GGA-PBE run on Al1 In5 P6 (Pm), cadmium dopant on an indium site (site 2 of 5), 1 in every 10 substituted finished: substitution energy = 1.0 eV
GGA-PBEsol run on N5 Ti4 Zr1 (R-3m), boron dopant on a nitrogen site (site 1 of 3), 1 in every 20 substituted finished: substitution energy = 2.6 eV
SevenNet-0 (machine-learned potential) run on Cr1 Na1 Se2 (R-3m), magnesium dopant on a sodium site, 1 in every 7 substituted finished: substitution energy = 0.2 eV
GGA-PBEsol run on Ge3Sn (P3m1), Al substituting for Ge (next to 1 Ge and 3 Sn), 1 in 27 finished: substitution energy = 0.4 eV
LDA run on SnGe2Si5 (P3m1), Sb substituting for Ge (next to 1 Ge and 3 Si), 1 in 8 (remark: doubtful: it includes the strain energy of another functional's geometry) finished: substitution energy = 0.8 eV
PBE+D3(BJ) run on In4 S1 Se2 Te1 (P3m1), chlorine dopant on a selenium site (site 2 of 2), 1 in every 8 substituted finished: substitution energy = 0.2 eV
PET-OMAD-S (machine-learned potential) run on Al3 In1 O6 (R3), zirconium dopant on an aluminum site (site 1 of 3), 1 in every 12 substituted finished: substitution energy = 0.5 eV
r2SCAN+D3(BJ) run on C3 Hf1 Ta2 (I4/mmm), boron dopant on a carbon site (next to 4 Hf and 2 Ta), 1 in every 15 substituted finished: substitution energy = 0.8 eV
PBE+D3 run on cubic SrSi2, aluminum dopant on a silicon site, 1 in every 16 substituted (remark: doubtful: it includes the strain energy of another functional's geometry) finished: substitution energy = 0.0 eV
PET-OMat-S (machine-learned potential) run on 4H-Ag (P63/mmc), Co substituting for Ag (site 1 of 2), 1 in 36 finished: substitution energy = 1.4 eV
LDA run on Pb3ZrTi2O9 (Pmm2), Ag substituting for Pb (site 2 of 2), 1 in 6 (remark: doubtful: it includes the strain energy of another functional's geometry) finished: substitution energy = 3.5 eV
SevenNet-l3i5+D3(BJ) (machine-learned potential) run on Lu1 O7 Sc1 Si2 (C2), nitrogen dopant on an oxygen site (site 3 of 4), 1 in every 21 substituted finished: substitution energy = 5.2 eV
GGA-PBEsol run on Mg1 O4 Zn3 (Pm-3m), nitrogen dopant on an oxygen site (next to 2 Mg and 4 Zn), 1 in every 16 substituted finished: substitution energy = 4.7 eV
r2SCAN+SOC run on N5 Nb1 Ta4 (P-6m2), molybdenum dopant on a niobium site, 1 in every 4 substituted finished: substitution energy = 1.7 eV
SevenNet-l3i5 (machine-learned potential) run on S1 Se1 Ti1 (P-6m2), antimony dopant on a selenium site, 1 in every 8 substituted (remark: doubtful: it includes the strain energy of another functional's geometry) finished: substitution energy = 1.4 eV
PET-OMat-S+D3(BJ) (machine-learned potential) run on Al1 Sc1 Se3 (P3m1), cadmium dopant on an aluminum site, 1 in every 7 substituted finished: substitution energy = 0.9 eV
PET-OMat-S (machine-learned potential) run on Co1 Pd1 Si1 (P-62m), arsenic dopant on a silicon site (next to 6 Co and 3 Pd), 1 in every 9 substituted finished: substitution energy = 0.8 eV
GGA-PBE run on Ag3 Al1 Cu3 Sn1 (Pm), palladium dopant on a copper site (site 1 of 3), 1 in every 12 substituted finished: substitution energy = -0.9 eV
PBE+D3(BJ) run on chalcopyrite AgGaS2 (I-42d), sodium dopant on a silver site, 1 in every 8 substituted (remark: doubtful: it includes the strain energy of another functional's geometry) finished: substitution energy = -1.8 eV
PBE+D3(BJ) run on Mo1 Nb1 S8 W2 (P-6m2), arsenic dopant on a sulfur site (site 1 of 4), 1 in every 24 substituted finished: substitution energy = 2.2 eV
SevenNet-0 (machine-learned potential) run on LaLuO3 (P3m1), Sc substituting for Lu, 1 in 6 finished: substitution energy = 0.5 eV
r²SCAN run on Hf1 Se8 Ti2 Zr1 (Pmm2), aluminum dopant on a titanium site (site 1 of 2), 1 in every 4 substituted (remark: doubtful: it includes the strain energy of another functional's geometry) finished: substitution energy = 1.8 eV
PET-OMat-S (machine-learned potential) run on C15 HfZn2 (Fd-3m), W substituting for Hf, 1 in 8 finished: substitution energy = 1.1 eV
GGA-PBEsol run on N5 Ti4 Zr4 (P-4m2), lead dopant on a titanium site (site 1 of 2), 1 in every 8 substituted finished: substitution energy = 2.3 eV